Computed values

Formula & Space group & System & Functional & Remark & Total magnetic moment per atom [μB/atom] & measured \\
\hline
FeTaO4 (iron orthotantalate) & F222, #22 & - & PBE & - & 0.00 & - \\
AgCo3 & Pmmm, #47 & under biaxial strain of +3% in the (001) plane & PBEsol & - & 1.27 & - \\
Co2Mn2N & P4/mmm, #123 & under biaxial strain of +1% in the (110) plane & PBEsol & - & 1.25 & - \\
B6Mg2Mn & C2/m, #12 & - & PBEsol & - & 0.32 & - \\
FeLi2P2S6 & P312, #149 & - & PBE & - & 0.36 & - \\
Cs2CuF12Mn3 & R-3m, #166 & - & r2SCAN & - & 0.74 & - \\
spinel magnesium ferrite & - & - & AM05 & not the ground state & 1.34 & saturation moment per atom = 0.157 μB (spinel) \\
CMo2N3Ti2 & P3m1, #156 & - & optB88-vdW & doubtful & 0.12 & - \\
CoLi2Mn3O8 & R3m, #160 & - & PBEsol & - & 0.42 & - \\
CuMn2NiSb2 & R3m, #160 & - & PBE & - & 1.45 & - \\
Ca2TiVO6 & P4/mmm & at 4.5 GPa & HSE06 & doubtful & 0.10 & - \\
NbO4Ru & P2_1/c, #14 & - & PBEsol & - & 0.05 & - \\